Formula & Theory & dTS(Mo-Cl), breaking bond [Å] & abs(ν_imag) at the TS, rigid slab [cm-1] & q_Bader(ads) at the TS [e] & E_ZPE(TS) − E_ZPE(IS) [eV] \\
\hline
MoOCl₂* dissociation to MoOCl* + Cl* at the (110) surface of molybdenum & rev-vdW-DF2 & 2.69 & 74 & -1.47 & -0.01 \\